First-principles data

Calculations on ZrTiSiGe [Pmmm] with PBEsol yield a near-Fermi-level density of states (DOS, window half-width ≈ 0.2 eV) of 0.547 states/eV per atom and a mean carrier speed at the Fermi energy of 3.710 10⁵ m/s.
With PBE+D3(BJ), we obtain for LaYTe6 [Amm2] (remark: doubtful) a near-Fermi-level density of states (DOS, window half-width ≈ 0.2 eV) of 0.250 states/eV per atom.